DFT results

Within r2SCAN+rVV10, Y8SiTe3Se3 [R-3m] is found to have a shortest Y–Si bond length of 2.81 Å, a shortest Y–Se bond length of 2.83 Å and a shortest Y–Te bond length of 3.06 Å.
Within r2SCAN meta-GGA, triclinic Zn2Ni7Fe2 [No. 2] is found to have a NN Fe–Fe separation of 2.38 Å, a shortest Fe–Ni bond length of 2.44 Å, a NN Ni–Ni separation of 2.44 Å and a shortest Ni–Zn bond length of 2.47 Å.
triclinic C16H26Cl2CoN2O2 [No. 2] was studied in r2SCAN+rVV10, where its shortest H–O bond length equals 0.99 Å, its shortest N–H bond length equals 1.02 Å, its shortest H–C bond length equals 1.08 Å, its NN C–C separation equals 1.39 Å, its shortest Co–O bond length equals 2.09 Å and its shortest H–Cl bond length equals 2.10 Å.
Within r2SCAN meta-GGA, monoclinic Sc4SbAs2Se [No. 10] is found to have a shortest Sc–As bond length of 2.71 Å, a shortest Sc–Se bond length of 2.84 Å and a shortest Sc–Sb bond length of 2.87 Å.
monoclinic AlBr3 [No. 14] was studied in r2SCAN+rVV10, where its shortest Al–Br bond length equals 2.24 Å.
monoclinic AgMgS2O8 [No. 12] was studied in r2SCAN meta-GGA, where its shortest S–O bond length equals 1.45 Å, its shortest Mg–O bond length equals 2.00 Å and its shortest Ag–O bond length equals 2.11 Å.
Within r2SCAN+rVV10, orthorhombic BiSr2NaS4 [No. 74] is found to have a shortest Bi–S bond length of 2.83 Å, a shortest Na–S bond length of 2.87 Å and a shortest Sr–S bond length of 2.95 Å.
Within r2SCAN meta-GGA, hexagonal SnCuNi6 [No. 187] is found to have a NN Ni–Ni separation of 2.42 Å, a shortest Ni–Cu bond length of 2.54 Å and a shortest Ni–Sn bond length of 2.56 Å.
Within r2SCAN meta-GGA, tetragonal FeZrBC [No. 129] is found to have a shortest B–C bond length of 1.53 Å, a shortest Fe–B bond length of 2.12 Å and a shortest Zr–C bond length of 2.22 Å.
rhombohedral Hf3PdS6 [No. 148] was studied in r2SCAN meta-GGA, where its shortest Hf–S bond length equals 2.53 Å and its shortest Pd–S bond length equals 2.61 Å.
rhombohedral Ba8PN3Br4 [No. 166] was studied in r2SCAN+rVV10, where its shortest Ba–N bond length equals 2.82 Å, its shortest Ba–P bond length equals 3.04 Å and its shortest Ba–Br bond length equals 3.33 Å.
Within r2SCAN+rVV10, triclinic C6H17Cl2N3O5Pt [No. 2] is found to have a shortest N–H bond length of 1.02 Å, a shortest H–C bond length of 1.09 Å, a shortest C–O bond length of 1.22 Å, a shortest N–C bond length of 1.34 Å, a shortest Pt–O bond length of 2.02 Å and a shortest Pt–Cl bond length of 2.33 Å.